crystal; case; functional; remark; calculated E_g between filled and empty bands (doped supercell, sampled k-points) [eV]
MgZnO2:Sn (space group Pmc2₁) with Sn substituting 12.5% of Mg, [Sn_Mg] = 2.6×10²¹ cm⁻³; ordered alloy, periodic dopants in charge state q = 0, undoped lattice parameters from r2SCAN, w/o SOC; TASK on r²SCAN geometries; "not checked against measurements; the host is distorted throughout the cell"; 3.017